TaCl5 adsorbed on 4H-SiC(0001), with one H on each top Si atom, coverage 1.02 per nm², intact | rev-vdW-DF2//r2SCAN+rVV10 (remark: not checked against measurements) | adsorption energy (negative if bound): -0.32 eV
Al site occupied by Si in a stack of amorphous Al2O3 between two Mo(110) contacts with an extra 6.2 O per nm², interface #2, 9.3 Å from the electrode's outermost atomic layer, in amorphous Al2O3, CN = 4 (O), 8.9×10¹³/cm² | HSE06 (remark: one site in one model) | charge state at the electrode's Fermi level: 1 e | number of Bader electrons that the electrode gains from the defect: 0.47 | length of the Si atom's shortest bond, to O: 1.600 Å | Bader charge of the Si atom: 3.30 e
amorphous In-Ga-Zn oxide (In:Ga:Zn = 1:2:1), O atom (bonded to 1 In and 2 Ga; to 2 In and 2 Ga without the defect; 3.34 Å from the defect) at an O vacancy holding one H (charge -1; as H on metal; the missing O was bonded to 1 In and 2 Ga; nearest metals Ga at 1.7 Å, Ga at 2.1 Å, Ga at 2.5 Å, In at 3.2 Å and In at 3.4 Å) | r²SCAN (remark: not checked against measurements; a learned potential made the glass; metals trap two of the electrons, and in HSE06 such forms are almost never as stable as charge +1; includes a lasting rearrangement of the glass; without the cell's charged background, about 0.2 eV higher per unit of positive charge; with the core hole its sign may differ) | initial-state O 1s binding-energy shift (relative to its element's mean in the defect-free film): 0.48 eV | initial-state O 1s binding-energy shift (relative to the same atom without the defect): -0.19 eV
CHC(CF3)(O)O* dissociation to CHC(CF3)O* + O* at the (100) surface of iridium | optB88-vdW//rev-vdW-DF2 (remark: the same calculation in rev-vdW-DF2 missed its lab check; the barrier may be too low, as DFT didn't follow the whole path) | activation barrier from the adsorbed reactant: 0.12 eV
the reaction CH3CNC(CH2)CH2* → CH2C(CH2)NCCH2* + H* on Co/Si-terminated CoSi2(110) | harmonic transition-state theory on optB88-vdW//rev-vdW-DF2 (remark: the same calculation in rev-vdW-DF2 missed its lab check on barriers; the surface itself rearranges) | log10 of the forward rate constant in s⁻¹ (200 °C): 6.2 | log10 of the forward rate constant in s⁻¹ (300 °C): 7.3 | log10 of the forward rate constant in s⁻¹ (400 °C): 8.1
an O vacancy in amorphous In-Ga-Zn oxide (In:Ga:Zn = 1:1:4), 156-atom sample no. 4 | HSE06 (relaxed in HSE06) + transition-state theory with r2SCAN prefactors (remark: a learned potential made the glass; not checked against measurements; corrected for the glass's own relaxation) | log10 of the diffusivity's Arrhenius prefactor in cm²/s (charge +2, 100 to 400 °C): -1.5
clean Al(111), band of the antisymmetric C-H stretch of CH3 bonded to Si (the lower in wavenumber of 2 such; 4 modes per cell) at the reacting site after the step SiMe3(NMe2) → SiMe3* + NMe2*, 1.1 nm² surface cell | r2SCAN+rVV10 (remark: such values missed their lab check in r2SCAN+rVV10; the product may have lower forms) | harmonic wavenumber of the band's lowest mode: 3063 cm-1 | harmonic wavenumber of the band's highest mode: 3082 cm-1
amorphous Ga2O3, O atom (bonded to 3 Ga; 2.92 Å from the defect) at interstitial H (charge -1; as H on metal; nearest metals Ga at 1.5 Å, Ga at 2.4 Å, Ga at 3.1 Å, Ga at 3.2 Å and Ga at 3.3 Å) | r²SCAN (remark: not checked against measurements; a learned potential made the glass; usually not the lowest form at this charge; without the cell's charged background, about 0.2 eV higher per unit of positive charge; with the core hole its sign may differ) | initial-state O 1s binding-energy shift (relative to its element's mean in the defect-free film): -0.85 eV | initial-state O 1s binding-energy shift (relative to the same atom without the defect): -0.16 eV
zinc-blende InP in F-43m, P-Si pair (P_{In}–Si_{In}), charge +1, atom: P with 3 P at 2.24 to 2.27 Å, part of the defect | r²SCAN | Bader charge of P (ground state): 0.11 e | change in the Bader charge of P (from the perfect crystal): 0.93 e
gaseous C2F2, name: difluoroacetylene | G0W0@ωB97X-D3(BJ)//ωB97X-D3(BJ) | binding energy of occupied level 1 (counted from the highest, with levels of like energy grouped): 11.4 eV | binding energy of occupied level 2 (counted from the highest, with levels of like energy grouped): 17.9 eV | binding energy of occupied level 3 (counted from the highest, with levels of like energy grouped): 18.5 eV
polar orthorhombic (Pca21) HfO2 with Sr on 6.25% of the cation sites and compensating vacancies on 3.12% of the O sites, with the dopants filling adjacent cation planes in turn, normal to the polar phase's c axis, stress-free, Hf30Sr2O62 cell, lowest unconstrained path found for polarization reversal in 32 formula units | HSE06 on r2SCAN+rVV10 geometries | computed band gap (at the transition state): 5.5 eV
clean InN(0001)-(2×2) with In adatoms, reaction GeH4(g) → GeH3* + H* (dissociative adsorption; GeH3 goes to the In rest atom and H to the In adatom) at an adatom and the nearest rest atom (bare In and bare In), 1.30 nm² supercell | rev-vdW-DF2//r2SCAN+rVV10 (remark: not checked against measurements; its electronic state is in doubt; the path was followed in a higher electronic state; the surface has already gained unpaired spins) | adsorption energy before reaction (negative if bound): -0.33 eV